Computed values

According to DFT (r2SCAN), Zr6B3N2 (C2/m) (lattice parameters set to Zr6C3N2 values) has a ⟨d_NN⟩ of 2.286 Å and an average B-site bond length (6 nearest neighbors) of 2.351 Å. According to rev-vdW-DF2, Ta2NbS6 (P-31m) (on the lattice of Ta2CrS6) has a ⟨d_NN⟩ of 2.471 Å and an average Nb-site bond length (6 nearest neighbors) of 2.482 Å.